LiAuCm4O8 (Cmmm) by r2SCAN meta-GGA => formation enthalpy -2.81 eV per atom